DFT results

Sr2ScMoO6 (P21/c, #14)
functional: HSE06
calculated band gap: 0.94 eV

Sn5Nb3O12F (P63/m)
functional: HSE06
calculated direct gap Eg^dir: 3.68 eV

Tl2CdGeS4 (I-42m, #121)
functional: r2SCAN+rVV10
shear modulus μ: 14 GPa
Young's modulus (Y): 38 GPa

Cu2ZnIn2S5 (Cm)
functional: HSE06
volume: 21.2 Å³/atom

Zr2Ti2C3 (C2/m), (101) surface
functional: r2SCAN
remark: on (101), with the saddle 0.84 eV below the gas
DFT-r2SCAN reaction barrier for H2O dissociation starting from the free molecule and clean surface: 0.00 eV

YAlC (Cmcm), (101) surface
functional: vdW-DF3-opt2
work function: 3.82 eV

ZnS2O6F2 (P-3, #147)
functional: r2SCAN
shear modulus μ: 14 GPa
Young's modulus (Y): 31 GPa

Nd6P4Te (Cmcm, #63)
functional: r2SCAN
bulk modulus B: 68 GPa